a Se vacancy with added H near the interface of amorphous HfO2 on monolayer WSe2, 1.6 Å into the monolayer WSe2 from interface 1 by r2SCAN+rVV10 (remark: one site in one model; shallow levels aren't counted; the passivant doesn't stay bonded at the defect; its depth differs with its charge) → energetically favoured charge state with the Fermi level at the valence-band maximum of single-layer WSe₂ 1 e, energetically favored charge state for a Fermi energy at the bottom of the conduction band of single-layer WSe₂ -1 e